{"formula": "gallium mononitride (GaN)", "case": "complex formed by zinc at the gallium position and beryllium at the gallium position, charge -1, spin 1/2, about C1 symmetry, nucleus: Ga with 4 N at 1.95 to 1.97 Å, 4.59 Å from the atom with the most spin", "xc": "DD-PBE0 on HSE06 geometries", "remark": "the sign means little, as η is near 1", "⁶⁹Ga quadrupole coupling constant [MHz]": 5.96}
{"formula": "monoclinic gallia", "case": "complex formed by the gallium vacancy and indium at the gallium position, charge -2, spin 1/2, on the Ga site with 4 O at a mean 1.84 Å and the Ga site with 6 O at a mean 2.00 Å, about Cs symmetry, nucleus: Ga with 4 O at 1.83 to 1.87 Å, 3.23 Å from the atom with the most spin, mean of 2 alike", "xc": "r2SCAN on HSE06 geometries", "⁶⁹Ga quadrupole coupling constant [MHz]": 14.9, "site spin magnetisation (Voronoi-cell integration) [electrons]": -0.001}